DFT results

Calculations on the CH2CH2CH2CHCH ring adsorbed on Rh(211) with RPBE//rev-vdW-DF2 (remark: the same calculation in rev-vdW-DF2 missed its lab check) yield an adsorption energy (negative if bound) of -0.70 eV and a formation energy (against CH4(g) and H2(g)) of 4.67 eV.